Rh substituted at the Nb position in non-crystalline NbN, mean value over the sites sampled / PBEsol on r2SCAN geometries (remark: not checked against measurements; a learned potential made the glass; some hops end in hardly any well; sites were chosen for an easy hop of the host's atom) / vacancy-mediated migration barrier into an adjacent Nb vacancy: 0.84 eV / vacancy-hop activation energy relative to Nb self-diffusion (migration barrier difference minus binding energy): -0.61 eV